Simulation summary

[r2SCAN] amorphous InGaZnO₄ quenched at 270 K/ps, O atom (neighbours Zn at 1.96 Å (which has 4 O), Zn at 1.97 Å (3 O), Ga at 2.11 Å (5 O), In at 2.19 Å (6 O); 3.38 Å from the defect) at an O vacancy holding one H (charge -1; as H on metal; the missing O was bonded to 1 In, 1 Ga and 2 Zn; nearest metals Ga at 1.9 Å, Zn at 2.1 Å, In at 2.3 Å, Ga at 2.4 Å and Zn at 2.5 Å) (remark: such values missed their lab check; a learned potential made the glass; metals trap two of the electrons, and in HSE06 such forms are almost never as stable as charge +1): ¹⁷O quadrupolar coupling constant C_Q = 2.15 MHz, ηQ = 0.50